{"compound": "gas-phase formation of SiF3OCHO and HF from SiF4 and HCOOH by protonolysis", "method": "PBE0-D3(BJ)//ωB97X-D3(BJ)", "H(products) − H(reactants) at 298 K [kJ/mol]": 55.6}
{"compound": "amorphous indium zinc oxide with an atomic In:Zn ratio of 1:1", "system": "In atom (bonded to 5 O; 2.57 Å from the defect) at an O vacancy holding two H (charge 0; as two H on metals; the missing O was bonded to 4 In; nearest metals In at 2.1 Å, In at 2.1 Å, In at 2.3 Å, In at 2.5 Å and In at 3.5 Å)", "method": "r2SCAN", "remark": "such values missed their lab check, which had only other elements; a learned potential made the glass; includes a lasting rearrangement of the glass", "C_Q(¹¹⁵In) [MHz]": 236, "quadrupolar asymmetry": 0.41}